Task: estimate the r²SCAN result for GaTcTi2 (P4/mmm).
Answer: shortest Ti–Tc distance 2.67 Å and shortest Ti–Ga distance 2.74 Å

Task: estimate the r²SCAN+U result for FeO24P6Ti3 (R3).
Answer: shortest P–O distance 1.52 Å, shortest Ti–O distance 1.92 Å and shortest Fe–O distance 1.98 Å